When amorphous Si93Mg7 oxynitride with 82% N is calculated with r²SCAN+rVV10 (remark: a learned potential made the glass; this method failed its lab check; its conductivities tend to be low), the kAF (T = 300 K) is 1.31 W/m·K and the thermal diffusivity at room temperature is 0.635 mm²/s.

We ran r²SCAN+rVV10 on amorphous SiN:H (59 at.% Si, 36 at.% N and 5 at.% H, ρ = 2.569 g/cm³) (remark: a learned potential made the glass; this method failed its lab check; its conductivities tend to be low) and found that its kAF (T = 300 K) is 0.909 W/m·K and its thermal diffusivity at room temperature is 0.484 mm²/s.

We ran r²SCAN+rVV10 on amorphous Si35.6Zr1.9O37.5N25 (remark: a learned potential made the glass; the cells have voids; this method failed its lab check; its conductivities tend to be low) and found that its kAF (T = 300 K) is 0.925 W/m·K and its thermal diffusivity at room temperature is 0.518 mm²/s.

We ran r²SCAN+rVV10 on amorphous Ge34As26Se31Te9 (remark: a learned potential made the glass; this method failed its lab check; its conductivities tend to be low) and found that its kAF (T = 300 K) is 0.173 W/m·K and its thermal diffusivity at room temperature is 0.121 mm²/s.

When amorphous Al56Hf29La15 oxynitride with 13% N is calculated with r²SCAN+rVV10 (remark: a learned potential made the glass; this method failed its lab check; its conductivities tend to be low), the kAF (T = 300 K) is 0.826 W/m·K and the thermal diffusivity at room temperature is 0.350 mm²/s.

When amorphous Hf21.3Si7.3Zr4.7O66.7 is calculated with r²SCAN+rVV10 (remark: a learned potential made the glass; this method failed its lab check; its conductivities tend to be low), the kAF (T = 300 K) is 0.755 W/m·K and the thermal diffusivity at room temperature is 0.317 mm²/s.

We ran r²SCAN+rVV10 on amorphous Hf85Lu9Si6 oxynitride with 50% N (remark: a learned potential made the glass; this method failed its lab check; its conductivities tend to be low) and found that its kAF (T = 300 K) is 0.762 W/m·K and its thermal diffusivity at room temperature is 0.319 mm²/s.

We ran r²SCAN+rVV10 on amorphous Hf28.1Si3.3Ta1.7O66.9 (remark: a learned potential made the glass; this method failed its lab check; its conductivities tend to be low) and found that its kAF (T = 300 K) is 0.810 W/m·K and its thermal diffusivity at room temperature is 0.320 mm²/s.